With r2SCAN meta-GGA, we obtain for Ag1 Au2 Ba2 in Immm a width of hyperbolic range of 0.00 eV and a mean interband ε2 from 800 to 2500 nm of 23.

Calculations on VMnNi6 in P4/mmm with r2SCAN meta-GGA yield a states at the Fermi level per eV per atom of its element (V 3d) of 0.40, a states at the Fermi level per eV per atom of its element (Mn 3d) of 0.17 and a states at the Fermi level per eV per atom of its element (Ni 3d) of 0.66.

With HSE06 hybrid DFT, we obtain for KAgP2O6 in P21/c a calculated least direct gap of 4.78 eV and a calculated band gap with spin-orbit coupling of 4.73 eV.

With r2SCAN+rVV10, we obtain for C24H24B2O6 in P-1 an elastic constant (C44) of 25.4 GPa, an elastic constant (C55) of 8.7 GPa, an elastic constant (C66) of 8.2 GPa, an elastic constant (C14) of 0.4 GPa, an elastic constant (C15) of 1.5 GPa and an elastic constant (C16) of -1.8 GPa.